Simulation summary

Within r²SCAN, tetragonal ordered Rb₀.₅Na₀.₅TaO₃ (space group #123) is found to have a ρ of 7.42 g/cm3, a ΔE vs. competing phases of 24 meV per atom and an E_coh of 6.33 eV atom⁻¹. Within r²SCAN, a neutral N vacancy in VRe5N3 (space group P63mc) (N-rich) is found to have a formation energy E_f of 0.29 eV.